Compound & Case & Theory & Remark & Shortest W–W bond length [Å] & Maximum bond distance r$_{max}$(W–W) [Å] & Bond length between surface W and adsorbate Cl [Å] \\
\hline
adsorbate-free W(110) & surface W atom (bonded to 10 W, and to Cl of the adsorbate; level with the adsorbate-free surface's top heavy atom; one of 2 alike) beside reacted AlMe2Cl (split into C2H6Al (on W) and Cl (on W)), at a coverage of 0.88/nm² & r2SCAN+rVV10 & other products may be lower & 2.68 & 3.19 & 2.56 \\